crystal  symmetry  case  functional  remark  result
tetragonal Ni4Si  #87  zinc atom occupying a nickel lattice site (ZnNi), 6.25% Zn-doped  r²SCAN  -  c-axis length 3.556 Å; average distance from the dopant site to its 12 nearest neighbors 2.491 Å; change in cell volume per atom 1.440 %
rhombohedral SrMg4AgZn2  #166  gold atom occupying a silver lattice site (AuAg), 1 out of 4  r²SCAN  doubtful  c-axis length 29.32 Å
tetragonal SrCaRh2Ge2  #99  lead atom occupying a germanium lattice site (PbGe) (site 2 of 2), 25% Pb-doped  r²SCAN  doubtful  c-axis length 7.287 Å
delta′-dititanium nitride  -  vanadium atom occupying a titanium lattice site, 25% V-doped  r²SCAN  -  c-axis length 8.644 Å; average distance from the dopant site to its 3 nearest neighbors 1.997 Å; change in cell volume per atom -3.760 %
AgVF6  R-3  Hg substituting for Ag, 1 in 4  r²SCAN  doubtful  c-axis length 14.54 Å; average distance from the dopant site to its 6 nearest neighbors 2.319 Å
Pb2SeTe  Imma  Sb substituting for Te (site 2 of 2), 25% Sb  r²SCAN  doubtful  c-axis length 8.944 Å
hexagonal barium silicide  #191  copper atom occupying a silicon lattice site (CuSi), 1 out of 24  r²SCAN  doubtful: the cells may differ in a second way, such as a distortion that only some of them made, so their differences needn't come from the stated change  c-axis length 5.161 Å; change in cell volume per atom -0.423 %
rhombohedral H3OBr  #160  -  r²SCAN+D3(BJ)  doubtful  c-axis length 8.851 Å
KFeGaH6  C2  -  r²SCAN  doubtful  c-axis length 5.880 Å; average distance d_avg from Ga to the 6 nearest atoms 1.836 Å
tetragonal Ca2CoC  #122  titanium atom occupying a calcium lattice site (TiCa), 1 out of 12  r²SCAN  -  c-axis length 3.569 Å; average distance from the dopant site to its 4 nearest neighbors 2.360 Å; change in cell volume per atom -4.689 %
tetragonal CoNiAl  #109  germanium atom occupying an aluminum lattice site (GeAl) (next to 2 Al, 6 Co and 4 Ni), 25% Ge-doped  r²SCAN  doubtful: two programs disagree under PBEsol  c-axis length 22.30 Å
hexagonal ZnC  #194  gallium atom occupying a zinc lattice site (GaZn), 25% Ga-doped  r²SCAN+D3(BJ)  doubtful  c-axis length 19.51 Å; change in cell volume per atom 0.940 %